## clean NiSi(010) slab (Miller indices referred to the Pnma cell with b shortest), Br atom (in Br3Ti; bonded to Ti, and to Ni of the surface; one of 2 alike) of reacted TiBr4 (split into Br3Ti (on Ni and Si) and Br (on Si)), coverage 0.89 per nm²
r²SCAN+rVV10 results
remark: the thin slab distorts; the surface is metastable, as it has a lower form; other products may be lower
bond length Br-Ti: 2.48 Å
bond length Br-Ni (to the surface): 2.48 Å
height above the adsorbate-free surface's top heavy atom: 2.7 Å